[GGA-PBEsol] WC-type NbN, under uniaxial strain of +2% in the [1-100] direction: lowest optical phonon at the zone centre (negative if imaginary) = 515.4 cm⁻¹
[GFN1-xTB (tight binding)] zinc-blende AlP, under biaxial strain of -1% in the (110) plane: lowest optical phonon at the zone centre (negative if imaginary) = 373.2 cm⁻¹
[PET-OMAD-S+D3(BJ) (machine-learned potential)] hexagonal Al2SeS (space group P-6m2): lowest optical phonon at the zone centre (negative if imaginary) = -92.02 cm⁻¹
[revPBE] rock-salt NaCl (space group Fm-3m), -1% uniaxial strain along [001]: lowest optical phonon at the zone centre (negative if imaginary) = 127.1 cm⁻¹